Computed values

According to MACE-MPA-0 (machine-learned potential), VMoF6 (R-3, no. 148) has a cell volume per atom of 14.3 A^3/atom.